Calculated properties

CsCdBr3 (No. 194), ε = +1% along [0001], all other strain components zero
functional: PBEsol
mean nearest-neighbor separation: 2.980 Å
minimum distance from Cd to its nearest neighbors: 2.772 Å
d_max from Cd to its first coordination shell: 2.772 Å

InGaO3 (Cm), -3.6% uniaxial strain along [010]
functional: PBE
mean transverse normal strain: 0.894 %

RuIr2NbO8 (No. 35)
functional: PET-OMat-S (machine-learned potential)
V/N: 11.3 Å³ per atom

LaMoSb3 (No. 57)
functional: SevenNet-l3i5 (machine-learned potential)
Voigt–Reuss–Hill shear modulus: 27.60 GPa
E_VRH: 72.94 GPa

Zr4Nb2CN5 (No. 164)
functional: PW91
electronic density of states near the Fermi level (within about 0.4 eV): 0.281 states/eV per atom

zincblende GaAs
functional: HSE06@PBE
calculated smallest valence-to-conduction band gap at the same k-point: 1.222 eV
measured: band gap 1.4 eV (300 K)

Pb2TiSnO6 (No. 87), +0.5% equibiaxial strain in (110)
functional: LDA
strain energy per atom: 0.543 meV atom⁻¹
average in-plane stress (σxx + σyy)/2 (tensile > 0): 1.712 GPa

Ge7Si3 (No. 160), 0.5 GPa
functional: LDA
V/N: 20.9 Å³ per atom